First-principles data

| Crystal | Symmetry | Theory | Mean electron mass [electron masses] |
|---|---|---|---|
| Ca₃PtP₂ | Pnma | DFT-r2SCAN | 0.79 |
| Cs₂WSe₄ | Pnma | r²SCAN+rVV10 | 1.30 |
| KScSeS | R3m | DFT-r2SCAN | 0.77 |
| Bi2CoTiO6 | Pm | r²SCAN+U | 0.40 |
| Cs₃HgMn₂Br₉ | R3m | r²SCAN+U+rVV10 | 0.56 |
| Ba₃Br₅Cl | C2/c | r²SCAN+rVV10 | 0.77 |
| PdAsS | Pbcn | r²SCAN+rVV10 | 1.80 |
| AgI2 | P-1 | r²SCAN+rVV10 | 0.37 |
| Ag₈SnTe₆ | Pmn2₁ | r²SCAN+rVV10 | 0.22 |
| NaPr₃Ge₄O₁₃ | P1̄ | DFT-r2SCAN | 0.46 |
| Lu₄Hf₃O₁₂ | P1̄ | DFT-r2SCAN | 1.40 |
| Na₂MnHf₂Te₆ | C2/m | r²SCAN+rVV10 | 0.69 |
| C₂₄H₂₄FeN₆O₂Se₂ | P1̄ | r²SCAN+rVV10 | 4.30 |
| K₃Ba₂NpS₆ | C2/m | r²SCAN+rVV10 | 6.70 |
| Rb₂Zn(N₃)₄ | Pca2₁ | DFT-r2SCAN | 4.90 |
| Ba3CeTh2P6 | C2/m | r²SCAN+rVV10 | 0.99 |
| Y₂MgS₄ | Cmc2₁ | DFT-r2SCAN | 0.53 |
| Ba₂Fe₂O₅ (dibarium ferrite) | C2/c | r²SCAN+U | 29.00 |
| GeOF₂ | Pnna | r²SCAN+rVV10 | 0.62 |
| Cs₃CoI₅ | Pnma | r²SCAN+U+rVV10 | 43.00 |
| AgCrP₂Se₆ | C2 | r²SCAN+rVV10 | 2.30 |
| Sr₂CdPuO₆ | P2₁/c | DFT-r2SCAN | 13.00 |
| Na2BiMoF8 | P2/m | r²SCAN+U | 0.87 |
| RbCr₃O₈ | C2/m | r²SCAN+U | 5.20 |